{"compound": "NbW3Se8", "space_group": "Pmm2", "system": "neutral Se vacancy (site 2 of 4), 24-atom cell", "method": "LAK", "near-Fermi-level density of states (DOS, window half-width ≈ 0.4 eV) [states/eV per atom]": 0.166}
{"compound": "ordered Sn0.5Ge0.5S0.5Se0.5", "space_group": "Pm, No. 6", "system": "free-standing 2D crystal, 4 layers", "method": "optB86b-vdW", "remark": "doubtful", "me* [m_e]": 0.32}
{"compound": "Mg2NiZnSn2", "space_group": "R3m, No. 160", "system": "(11-20) facet, 6.5 Å film", "method": "DFT-PBEsol", "near-Fermi-level density of states (DOS, window half-width ≈ 0.2 eV) [states/eV per atom]": 0.497}
{"compound": "CdCl2", "space_group": "Pnnm", "system": "(001) surface, 7.8 Å film", "method": "DFT (LDA)", "remark": "doubtful: it includes the strain energy of another functional's geometry", "E_surf [J/m^2]": 0.4}
{"compound": "ordered Al0.75In0.25", "space_group": "R-3m, No. 166", "system": "Ga atom occupying an In lattice site (GaIn), under -1.5% of biaxial strain in the (111) plane, 1 in 9", "method": "r2SCAN+rVV10", "near-Fermi-level density of states (DOS, window half-width ≈ 0.4 eV) [states/eV per atom]": 0.383}
{"compound": "GeSiO4", "space_group": "Cmmm", "system": "(010) surface, 12.3 Å film", "method": "DFT-PBEsol", "ionisation energy [eV]": 7.8}
{"compound": "WSeTe", "space_group": "P-3m1, No. 164", "system": "free-standing 2D crystal, 1 layer", "method": "HSE06@PBE", "remark": "doubtful", "ionisation energy [eV]": 5.5}
{"compound": "Al3As2Sb", "space_group": "I-4m2, No. 119", "system": "(100) facet, 8.3 Å film", "method": "DFT-PBE", "E_surf [J/m^2]": 0.6}
{"compound": "Na3PaF8", "space_group": "I4/mmm, No. 139", "system": "Sr atom occupying a Na lattice site (SrNa) (site 1 of 2), 1 in 6", "method": "B3LYP", "remark": "doubtful: the k-mesh, or the interpolation on it, may be too coarse", "calculated electronic gap between occupied and empty levels [eV]": 0.461}
{"compound": "rock-salt AgCl", "system": "neutral Cl vacancy defect (VCl), 32-atom cell, Ag-rich", "method": "DFT (LDA)", "formation energy E_f [eV]": 0.5}
{"compound": "ordered In0.75Ga0.25P", "space_group": "R3m, No. 160", "system": "(11-20) facet, 6.1 Å film", "method": "DFT-PBEsol", "E_surf [J/m^2]": 0.7}
{"compound": "ordered In0.5Al0.5P0.25As0.75", "space_group": "Cm, No. 8", "system": "(010) facet, 6.1 Å film", "method": "HSE06@PBE", "calculated lowest direct bandgap [eV]": 1.137}